HSE06 run on 1:2 ordered perovskite barium magnesium niobate finished: calculated least direct gap = 4.48 eV
HSE06 run on NaTlSe₂ in No. 166 finished: calculated least direct gap = 0.91 eV
HSEsol run on rock-salt AgBr in Fm-3m finished: calculated least direct gap = 3.75 eV, density = 6.70 g/cm³, energy above competing phases = -92 meV/atom; vs measured: density 6.47 g/cm³ (single crystal, 293 K); AgBr (phase not stated): smallest direct gap 4.44 eV (4.2 K, exciton peak plus binding energy, optical absorption)
HSE06 run on germanium tetrachloride in No. 14 finished: calculated least direct gap = 5.71 eV
HSE06 run on HgBeF₄ in No. 63 finished: calculated least direct gap = 4.92 eV, density = 5.52 g/cm³, energy above competing phases = 12 meV/atom
r2SCAN+rVV10 run on Li₂PtSe₂ in No. 12 finished: calculated least direct gap = 1.33 eV
r2SCAN+U run on K₂MoF₆ in No. 164 finished: calculated least direct gap = 1.88 eV
r2SCAN run on KMn₄As₃ in No. 123 finished: calculated least direct gap = 0.66 eV
HSE06 run on ThMoTe₂O₉ in No. 15 finished: calculated least direct gap = 4.44 eV
HSE06 run on orthorhombic lithium indium diselenide finished: calculated least direct gap = 2.62 eV; vs measured: band gap 2.83 eV (298 K)
HSE06 run on BiPoI in No. 156 finished: calculated least direct gap = 1.14 eV
r2SCAN run on NaLiGd₂O₄ in No. 13 finished: calculated least direct gap = 4.25 eV
HSE06 run on Tl₂CdSiSe₄ in No. 121 finished: calculated least direct gap = 1.26 eV
r2SCANh run on Lu₃TaO₇ in No. 2 finished: calculated least direct gap = 4.73 eV, density = 9.77 g/cm³, energy above competing phases = 5 meV/atom
HSE06 run on NaLi₃(SO₄)₂ in No. 1 finished: calculated least direct gap = 7.23 eV, density = 2.25 g/cm³, energy above competing phases = 24 meV/atom
r2SCAN0 run on radium fluoride in No. 129 finished: calculated least direct gap = 9.16 eV, density = 7.47 g/cm³, energy above competing phases = 56 meV/atom; vs measured: RaF2 (cubic, Fm-3m): density 6.7 g/cm³ (298 K)